Q: What does r2SCAN+rVV10 give for dehydroxylated pyrophyllite (Al2Si4O11) (P-1) (remark: without LO-TO splitting)?
A: The maximum zone-center phonon frequency (no LO-TO splitting) is 1136 cm-1.